Simulation summary

Calculations on MgGe2TiTe5 in P3m1, #156 (+2.25% shear strain between [1-100] and [0001]) with LDA yield a magnetic moment of 0.00 μB per atom.
With GGA-PBEsol, we obtain for ordered Cd0.5Zn0.5Se in P3m1, #156 a volume of 25.1 Å³ per atom.
Calculations on AgGaTe2 in R3m with LDA (remark: doubtful: it includes the strain energy of another functional's geometry) yield a formation energy of 0.02 eV per atom. When AgGaTe2 (I-42d) is measured, the formation enthalpy is -140.2 kJ/mol.
Calculations on AgCuHgI4 in P222, #16 (+0.8% biaxial strain in the (100) plane) with GFN1-xTB (tight binding) yield a lowest optical phonon at the zone centre (negative if imaginary) of 42.75 cm⁻¹.